DFT results

(001)-oriented AgAs2 surface [Pnnm, orthorhombic], d_slab = 9.1 Å | GGA-PBE | surface energy: 0.6 J/m²
InF3 [R-3c, rhombohedral], point defect Pb_In, 1 of 8 replaced | GGA-PBEsol | ΔE_sub: 2.5 eV
ordered MoS1.5Se0.5 [P3m1, trigonal], neutral point defect Va_Se, 24-atom supercell, referenced to the pure elements | SCAN (remark: doubtful: it includes the strain energy of another functional's geometry) | defect formation energy: 2.4 eV
rock-salt ZrN [Fm-3m], (001) surface, 13.8 Å film | DFT-LDA | WF: 2.7 eV; vs observed: ZrN (Fm-3m): work function 3.9 eV
Li2Si [R-3m, rhombohedral] | LAK | electronic DOS in a window of about ±0.4 eV centered on the Fermi energy: 0.173 states/eV per atom
(111)-oriented L12 Fe3Ge surface, d_slab = 6.2 Å | GGA-PBE | maximum site-projected spin moment: 2.285 μB
(100)-oriented Al3P2As surface [Imm2, orthorhombic], d_slab = 3.9 Å | PBE+D3 (remark: doubtful: it includes the strain energy of another functional's geometry) | surface energy: 0.8 J/m²
(11-20)-oriented Hf4Al2CN surface [P-3m1, trigonal], d_slab = 6.4 Å | GGA-PBE | electronic DOS in a window of about ±0.2 eV centered on the Fermi energy: 0.564 states/eV per atom
CuMnSb [I-4m2, tetragonal], neutral point defect Cu_Sb, supercell of 24 atoms | GGA-PBEsol | average nearest-neighbor outward relaxation at the defect site: -0.051 Å | maximum host-atom displacement Δr_max: 0.114 Å
LiAg3Pd2H4 [Amm2], (010) surface, 9.2 Å film | GGA-PBE | surface energy: 0.5 J/m²
(110)-oriented rock-salt SrS surface, d_slab = 16.9 Å | HSE06@PBE | calculated VBM–CBM gap: 3.2 eV; vs observed: bulk SrS (rock salt, Fm-3m): band gap 4.3 eV (indirect)
ordered In0.5Ga0.5Se [R3m, rhombohedral], 2D sheet, 1-layer-thick film | r2SCAN+SOC (remark: doubtful: it includes the strain energy of another functional's geometry) | formation energy per atom: -0.6 eV/atom
PdNiSi [P31m, trigonal], point defect Sn_Si (next to 3 Ni and 6 Pd), 1 of 9 replaced | r2SCAN meta-GGA | electronic DOS in a window of about ±0.4 eV centered on the Fermi energy: 0.234 states/eV per atom
TaNbRu2 [P4/mmm] | r2SCAN+rVV10 | calculated VBM–CBM gap: 0.0 eV
WMoSe2Te2 [P-6m2, hexagonal], neutral point defect Li_i, supercell of 24 atoms | r2SCAN+rVV10 (remark: doubtful) | net spin magnetic moment per cell: 0.250 μB | maximum site-projected spin moment: 0.111 μB
Si2GeSn [P3m1], (11-20) surface, 6.2 Å film, hydrogen-capped | GGA-PBE | distance between the slab's top and bottom atomic planes, not counting H: 4.242 Å | shortest distance between non-H atoms: 2.424 Å